Relaxed structures from a DFT study of the gas-phase protolysis Pt(CH3)2(CO)2 + CH3CH2OH → Pt(CH3CH2O)(CH3)(CO)2 + CH4

They can include metastable forms and fragments. Learned potentials proposed many of the starting structures.

A free molecule (5 C, 8 H, 3 O and 1 Pt atoms, singlet), relaxed in ωB97X-D3(BJ):
17
pbc="F F F"
Pt -0.616 1.422 -0.089
C 0.404 0.847 -1.787
H 0.429 1.583 -2.603
H -0.065 -0.074 -2.165
H 1.439 0.618 -1.494
C 0.568 -2.479 1.289
H -0.446 -2.823 1.545
H 1.055 -2.131 2.214
H 1.14 -3.336 0.894
C 0.505 -1.354 0.266
H 1.534 -1.041 -0.002
H 0.039 -1.73 -0.667
O -0.229 -0.287 0.81
C -0.966 3.029 -0.964
O -1.154 3.995 -1.536
C -1.562 1.802 1.648
O -2.075 1.959 2.641
